DFT results

Within r²SCAN+rVV10, a metal-ferroelectric-metal stack of (001)-oriented P4mm PbZr<sub>0.5</sub>Ti<sub>0.5</sub>O<sub>3</sub> and Al(001) electrodes at zero bias (16 cation planes thick, ending in (Zr,Ti)O2 below and PbO above, ordered alloy, fcc Al strained to fit the film, abrupt single-domain model, polarized toward the top interface, planes counted from the interface that the polarization points away from) (remark: not checked against measurements; an electrode reconstructed) is found to have a layer-projected DOS at the Fermi energy, cation layer 7 of 0.00016 per eV per cation, a layer-projected DOS at the Fermi energy, cation layer 8 of 2.7e-06 per eV per cation, a layer-projected DOS at the Fermi energy, cation layer 9 of 2.2e-06 per eV per cation, a layer-projected DOS at the Fermi energy, cation layer 10 of 6.2e-06 per eV per cation, a layer-projected DOS at the Fermi energy, cation layer 11 of 2.6e-05 per eV per cation and a layer-projected DOS at the Fermi energy, cation layer 12 of 8e-05 per eV per cation.